{"formula": "Nb2W5", "sg": "R-3m, No. 166", "case": "biaxial ε∥ = -0.5%, (0001) plane", "xc": "HSE06", "density of states within about 0.2 eV of the Fermi level [states/eV per atom]": 0.340, "energy relative to the unstrained cell [meV/atom]": 0.764}
{"formula": "Mn3Rh", "sg": "Pm-3m, No. 221", "case": "biaxial ε∥ = +0.75%, (001) plane", "xc": "LDA (VWN)", "density of states within about 0.2 eV of the Fermi level [states/eV per atom]": 1.544, "mean Fermi velocity [10⁵ m/s]": 3.003, "largest spin moment on one atom [μB]": 0.000, "experiment": "unstrained Mn3Rh (cubic, Pm-3m): ordered moment 3.5 μB (for Mn, 4.2 K)"}
{"formula": "TiVCo2Sb2", "sg": "P-4m2, No. 115", "xc": "optB86b-vdW+SOC", "density of states within about 0.2 eV of the Fermi level [states/eV per atom]": 0.764, "largest spin moment on one atom [μB]": 1.129, "largest orbital moment on one atom, in size [μB]": 0.017}
{"formula": "TaWNb2C4", "sg": "P3m1", "xc": "r2SCAN+SOC", "density of states within about 0.2 eV of the Fermi level [states/eV per atom]": 0.619}
{"formula": "Pd2AgZn", "sg": "Fm-3m, No. 225", "case": "under an applied pressure of 8 GPa", "xc": "LDA", "density of states within about 0.2 eV of the Fermi level [states/eV per atom]": 0.186, "mean Fermi velocity [10⁵ m/s]": 9.556}
{"formula": "NbMo2", "sg": "Cmcm, No. 63", "xc": "TM", "density of states within about 0.2 eV of the Fermi level [states/eV per atom]": 0.508}
{"formula": "LaPdGa5", "sg": "P4/mmm, No. 123", "xc": "WC", "remark": "doubtful", "density of states within about 0.2 eV of the Fermi level [states/eV per atom]": 0.444}
{"formula": "Co3Ni", "sg": "Pm-3m, No. 221", "case": "under an applied pressure of 1.5 GPa", "xc": "HISS", "density of states within about 0.2 eV of the Fermi level [states/eV per atom]": 0.365, "spin polarisation near the Fermi level [%]": -50.14, "largest spin moment on one atom [μB]": 2.224}
{"formula": "Ag2Ru5", "sg": "I4/mmm", "xc": "vdW-DF2", "density of states within about 0.2 eV of the Fermi level [states/eV per atom]": 1.077}
{"formula": "Co5Pd", "sg": "P-3m1, No. 164", "case": "under an applied pressure of 5 GPa", "xc": "WC", "density of states within about 0.2 eV of the Fermi level [states/eV per atom]": 1.105, "spin polarisation near the Fermi level [%]": -70.54, "largest spin moment on one atom [μB]": 1.755}
{"formula": "ZrAuCu", "sg": "P-6m2, No. 187", "xc": "HSE06", "density of states within about 0.2 eV of the Fermi level [states/eV per atom]": 0.506, "mean Fermi velocity [10⁵ m/s]": 5.092}
{"formula": "TiNb2RuN4", "sg": "Pmm2, No. 25", "xc": "r2SCAN+SOC", "density of states within about 0.2 eV of the Fermi level [states/eV per atom]": 0.339}